Computed values

Task: estimate the rev-vdW-DF2 result for the reaction Ru(cyclo[CCHCHCHCH])* → Ru* + cyclo[CCHCHCHCH]* on Ru/Si-terminated CsCl-type RuSi(110) precovered with 14.4 Si per nm² (0.97 nm² cell) (remark: this method missed its lab check on clean surfaces' barriers; the surface itself rearranges; the layer rearranges into a higher form than its reference, and a lower one may exist; an adsorbed state may be short-lived; only an estimate, as no saddle converged).
Answer: barrier height from the adsorbed reactant to the transition state 2.11 eV